{"formula": "neptunyl(VI) fluoride", "case": "freestanding sheet, parallel bilayer, O-on-O stacking", "xc": "HSE03", "calculated band gap [eV]": 3.2}
{"formula": "trigonal C1 N2 Ti3 Zr3", "sg": "P-31m, no. 162", "case": "(2+2) SL", "xc": "HLE17", "calculated band gap [eV]": 0.0}